Simulation summary

compound  symmetry  method  result
Ir-Pd-Pt compound Ir4PdPt3  I4/mmm, tetragonal  PET-OMat-S (machine-learned potential)  C44 159.7 GPa; Poisson's ratio from the Hill-averaged bulk and shear moduli 0.310; aggregate compressional wave velocity VP 4.615 km s⁻¹; transverse sound velocity vt of the polycrystalline aggregate 2.421 km s⁻¹; Debye temperature (elastic) 327.1 K
NaO6PbScTi  R3, rhombohedral  PBEsol  C44 53.02 GPa; highest phonon frequency at q = 0 for the cell used in the calculation 692.5 cm^-1; E_mix (ref. NaScPb2O6 and NaScTi2O6, both R3) 7.282 meV per atom; Poisson's ratio from the Hill-averaged bulk and shear moduli 0.304; aggregate compressional wave velocity VP 6.134 km s⁻¹; transverse sound velocity vt of the polycrystalline aggregate 3.253 km s⁻¹